Simulation summary

At the PBE level, TiZrPb₂O₆ [P4mm] (remark: doubtful) shows a smallest first-neighbour distance of zirconium of 1.956 angstrom.